At the DFT (r2SCAN) level, cubic KCdF3 [Pm-3m] shows a distance to the next valence band of 0.00 eV.
According to DFT (r2SCAN), Ru2HfSi [Fm-3m] has a distance to the next valence band of 0.00 eV.
At the DFT (r2SCAN) level, CaPtF6 [C2/m, monoclinic] shows a distance to the next valence band of 0.01 eV.
According to DFT (r2SCAN), Na6Si2S7 [C2/c] has a distance to the next valence band of 0.00 eV.
According to r²SCAN+rVV10, Ag4IBr2Cl [I-42m, tetragonal] has a distance to the next valence band of 0.00 eV.
At the DFT (r2SCAN) level, LiPaSeS2 [P2_1/m, monoclinic] shows a distance to the next valence band of 0.80 eV.
At the r²SCAN+rVV10 level, Zn2AsI [I-42d, tetragonal] shows a distance to the next valence band of 0.00 eV.
According to r²SCAN+rVV10, Ba6P2NBr3 [C2/m, monoclinic] has a distance to the next valence band of 0.00 eV.
At the r²SCAN+rVV10 level, C16H12F4N2 [P2_1/c, monoclinic] shows a distance to the next valence band of 0.00 eV.
According to DFT (r2SCAN), CsSb(PO4)2 [R-3, rhombohedral] has a distance to the next valence band of 0.00 eV.
According to r²SCAN+rVV10, Sr3SiAs4 [Pnma, orthorhombic] has a distance to the next valence band of 0.00 eV.
According to DFT (r2SCAN), Mg3(BO3)(OH)3 [P6_3/m, hexagonal] has a distance to the next valence band of 0.00 eV.